gaseous ScCl2(OH2) (name: aquadichloroscandium) was studied in ωB97M-V//ωB97X-D3(BJ) (remark: not checked against measurements; spin-contaminated), where its EA_ad equals 0.81 eV.

Within ωB97M-V//ωB97X-D3(BJ), gaseous Mo(NH3) (name: amminemolybdenum) (remark: not checked against measurements; a ground state's spin is unsure) is found to have an IP_vert of 5.42 eV, an adiabatic ionization energy of 5.26 eV and a vertical electron affinity (VEA) of 0.30 eV.

Within a mean-field microkinetic model on RPBE//rev-vdW-DF2 (worse than guessing on published processes), thermal ALD, film: Mo$_3$Si, starting surface: Mo$_3$Si(110), Si-terminated, pulse sequence: MoO$_2$Cl$_2$, Si$_2$H$_6$ (doses: 10 Pa for 2 s then 100 Pa for 10 s, with 5 s purges) (remark: this model missed its lab check; some by-products' volatility is assumed; saturation is unsure, as dense layers rebuild the surface; no growth of Mo3Si, with solid SiO2 favoured; that may be false, as this functional puts deposition too far uphill) is found to have a net Mo atom uptake per ALD cycle at 100 °C of 0.00 atoms/nm², a net Si atom uptake per ALD cycle at 100 °C of 0.00 atoms/nm², a net Mo atom uptake per ALD cycle at 200 °C of 0.00 atoms/nm², a net Si atom uptake per ALD cycle at 200 °C of 0.00 atoms/nm², a net Mo atom uptake per ALD cycle at 300 °C of 0.00 atoms/nm² and a net Si atom uptake per ALD cycle at 300 °C of 0.00 atoms/nm².

a free-standing (11-20) film of 6 cation layers cut from α (corundum, R-3c) Ga2O3 (indexed on a 5.0 × 5.0 × 13.4 Å cell, with 2 HF taken up on each face per 39 Å² cell) was studied in one-shot HSE06 on r²SCAN+rVV10 orbitals and geometries (remark: not checked against measurements; sensitive to the arrangement of H), where its ionization energy shift with respect to the bare film (referenced to the bulk band edge, average of both faces) equals -0.19 eV.